DFT results

Crystal	Space group	Case	Theory	Remark	Result
MgNi$_{2}$RhB	P4/mmm	-	r²SCAN	-	principal component of the electric field gradient at the magnesium site 0.78 ×10²¹ V/m²; η of the EFG at Mg 0.00; absolute value of eQV_zz/h at the magnesium nucleus 3.77 MHz; Mg NQR frequency ν$_{NQR}$ (highest line) 1.13 MHz; principal component of the electric field gradient at the nickel site 2.59 ×10²¹ V/m²; η of the EFG at Ni 0.49
Ba$_{5}$LaO$_{6}$	C2/m	-	r²SCAN	-	Ba 5p orbital occupancy per atom 5.8; barycentre of the filled part of the Ba 5p band referenced to the Fermi energy -14.02 eV; La 5d orbital occupancy per atom 1.4; barycentre of the filled part of the La 5d band referenced to the Fermi energy -4.27 eV; La 4f orbital occupancy per atom 0.2; barycentre of the filled part of the La 4f band referenced to the Fermi energy -3.86 eV
Ca$_{6}$Rh$_{2}$N	P2$_{1}$/c	-	r²SCAN	-	bulk modulus B$_{0}$ 41 GPa
K$_{3}$Li$_{2}$CuF$_{9}$	P$\bar{3}$m1	-	HSE	-	computed band gap E$_{g}$ 0.00 eV
K3Ac3ZrS8	R-3m	-	r2SCAN+rVV10	-	VB1–VB2 splitting 0.00 eV
BaCaCuTe$_{3}$	Cmcm	-	r2SCAN+rVV10	-	imaginary dielectric function ε$_{2}$ (interband only) at 0.5 eV 20; imaginary dielectric function ε$_{2}$ (interband only) at 0.75 eV 15; imaginary dielectric function ε$_{2}$ (interband only) at 1 eV 8.6; imaginary dielectric function ε$_{2}$ (interband only) at 1.25 eV 3.1; imaginary dielectric function ε$_{2}$ (interband only) at 1.5 eV 1.9; imaginary dielectric function ε$_{2}$ (interband only) at 2 eV 0.45
La$_{3}$CuAg	Cmcm	-	r²SCAN	metallic, and in good metals electrons carry most of the heat	Pugh's ratio B/G 2.13; longitudinal speed of sound 3.13 km s⁻¹; shear-wave speed c$_{s}$ 1.68 km s⁻¹; average acoustic velocity 1.88 km s⁻¹; Debye characteristic temperature 183 K; κ$_{L}$,min 0.39 W/(m K)
V$_{4}$CrFe	P4/mmm	-	r²SCAN	-	principal component of the electric field gradient at the chromium site 0.20 ×10²¹ V/m²; η of the EFG at Cr 0.00; absolute value of eQV_zz/h at the chromium nucleus 0.718 MHz; Cr NQR frequency ν$_{NQR}$ (highest line) 0.359 MHz; principal component of the electric field gradient at the iron site -2.75 ×10²¹ V/m²; η of the EFG at Fe 0.00
RbPu$_{2}$Br$_{6}$	P$\bar{3}$1m	-	r2SCAN+U	-	d$_{NN}$(Pu–Br) 2.96 Å; d$_{NN}$(Rb–Br) 3.46 Å
NaLa(SO$_{4}$)$_{2}$ (sodium lanthanum sulfate)	P$\bar{1}$	-	r²SCAN	-	∂E$_{g}$/∂p 98.9 meV/GPa; computed band gap volume deformation potential -6.45 eV; computed volume deformation potential of the minimum direct band gap -6.43 eV; bulk modulus (K) 65.2 GPa
NpBe$_{13}$	Fm$\bar{3}$c	Mössbauer signal from 237Np nuclei	r²SCAN	-	Np isomer shift δ (vs. NpAl$_{2}$) 6 mm/s
Ca$_{3}$Co$_{2}$Te$_{2}$O$_{12}$	P1	-	r2SCAN+U	-	E$_{f}$ -1.92 eV per atom
NiCoVS4	Imma	-	r²SCAN	-	S 3p orbital occupancy per atom 4.6; barycentre of the filled part of the S 3p band referenced to the Fermi energy -4.09 eV
Y$_{2}$CuGa$_{3}$	Pmm2	-	r²SCAN	-	N(E$_{F}$) 0.51 per eV per atom
TiFe2Ir	P4/mmm	-	r²SCAN	-	C$_{abs}$/V of a small sphere in water (400–700 nm) 9.4 μm²/μm³; C$_{abs}$/V of a small sphere in water (700–1350 nm) 3.3 μm²/μm³
TiTaAuC	R3m	-	r²SCAN	-	reflectance at 450 nm 50 %; reflectance at 550 nm 49 %; reflectance at 633 nm 57 %; reflectance at 650 nm 57 %
SrPdCuSb$_{2}$	P4/nmm	-	r²SCAN	-	ρλ product along the least favorable axis 24.9 ×10⁻¹⁶ Ω m²
FeNiRh	Imm2	-	r²SCAN	-	Fe 3d orbital occupancy per atom 6.5; barycentre of the filled part of the Fe 3d band referenced to the Fermi energy -3.70 eV; Ni 3d orbital occupancy per atom 8.7; barycentre of the filled part of the Ni 3d band referenced to the Fermi energy -2.48 eV; Rh 4d orbital occupancy per atom 8.4; barycentre of the filled part of the Rh 4d band referenced to the Fermi energy -2.89 eV
Ba$_{2}$SrO$_{3}$	P$\bar{3}$m1	-	r²SCAN	-	modulus of rigidity (G) 42.5 GPa; Young's modulus 108 GPa; Poisson coefficient 0.28; theoretical density 5.72 g/cm³; bulk modulus (K) 80.5 GPa; universal elastic anisotropy index 0.05
Hf$_{2}$NbGa	P4/mmm	-	r²SCAN	-	average partial charge on hafnium by Bader partitioning 0.86 e; average partial charge on niobium by Bader partitioning -0.55 e; average partial charge on gallium by Bader partitioning -1.18 e
CeMgTcN$_{3}$	P2$_{1}$/m	-	r2SCAN shifted to the HSE06 gap	-	computed absorption edge offset above E$_{g}$ 0.06 eV; threshold energy for direct absorption of 10 per micrometer 1.12 eV; α at 589 nm (direct transitions only) 43 per μm; ideal PCE at 0.5 μm absorber thickness (direct transitions only) 28.4 %
SrTaTeO6	P-31c	-	r²SCAN	-	N(E$_{F}$) 0.40 per eV per atom
SnTe (tin telluride)	Cmcm	-	r2SCAN+rVV10	-	density of states at the Fermi level with spin-orbit coupling 0.012 per eV per atom
Ba$_{6}$Rh$_{2}$Pd	P$\bar{3}$1m	-	r²SCAN	-	Ba 5p orbital occupancy per atom 6.0; barycentre of the filled part of the Ba 5p band referenced to the Fermi energy -13.90 eV; Rh 4d orbital occupancy per atom 9.1; barycentre of the filled part of the Rh 4d band referenced to the Fermi energy -1.57 eV; Pd 4d orbital occupancy per atom 9.7; barycentre of the filled part of the Pd 4d band referenced to the Fermi energy -2.50 eV